| Crystal | Case | Method | Result |
|---|---|---|---|
| first transition state in the aqueous oxidation of the Ga-P bond of Ga(OH)2(H2O)-PH2 (a cluster model of GaP) by H2O2 with H3O⁺ | 3 further explicit waters, etchant at 1 mol/L, its parts already together, multistep oxidation; at this point: 3 H transfers | ωB97M-V/SMD//B3LYP-D4 | Wiberg bond index of the Ga–P bond to the leaving group 0.83; IAO charge on the central Ga atom 1.18 e; IAO partial charge of the leaving phosphorus atom 0.05 e |
| GaP model cluster Ga(OH)₂(H₂O)-PH₂ at the second transition state of its gallium–phosphorus bond scission by HF in aqueous medium | 3 further explicit waters, etchant at 1 mol/L, direct path with no adduct; at this point: Ga-F forms, Ga-P breaks and H transfer | ωB97M-V/SMD//B3LYP-D4 | Wiberg bond index of the Ga–P bond to the leaving group 0.55; IAO charge on the central Ga atom 1.18 e; IAO partial charge of the leaving phosphorus atom 0.27 e; bond order (Wiberg) of the nascent Ga–F bond 0.16 |